Formula	System	Method	Remark	Electron affinity χ [eV]
In₆Se₅S	free-standing 2D crystal	DFT (PBE)	doubtful	4.32
tungsten molybdenum oxide WMoO₆	free-standing 2D crystal, -0.75% in-plane biaxial strain	DFT (PBE)	doubtful	6.84
thallium iodide	free-standing 2D crystal, +1.5% in-plane biaxial strain	rev-vdW-DF2	-	2.76
BiSrTe₂F	free-standing 2D crystal	HSE06@PBE	-	4.40
zinc tin oxide ZnSn₅O₆	free-standing 2D crystal	PBE+D3(BJ)+U	doubtful	2.48
BiSbBr6	sheet	DFT (PBE)	-	4.11
MoSe2	sheet, +1% uniaxial strain in its plane, at right angles to a shortest lattice vector	hybrid DFT (HSE06)	-	3.71
antimony telluride	free-standing 2D crystal	SCAN	-	4.29
PtS2	sheet	DFT (r2SCAN)	-	4.63
SnSb2Te4	sheet, -1.5% biaxial strain in its plane	DFT (LDA)	-	4.00
indium monosulfide	free-standing 2D crystal	DFT (PBE)	-	4.65
Mo₂SeTe₃	free-standing 2D crystal, uniaxially strained in-plane by +0.5%, normal to a shortest lattice vector	DFT (r2SCAN)	doubtful	3.60
GeSb₂S₄	free-standing 2D crystal	revTPSS	doubtful	5.68
Al₃Se₂S	free-standing 2D crystal	DFT (PBEsol)	doubtful	3.77
hafnium zirconium tin selenide HfZrSnSe₆	free-standing 2D crystal	DFT (PBE)	-	5.68
gallium telluride	free-standing 2D crystal, fixed GaSe cell	HSE06@PBE	-	3.41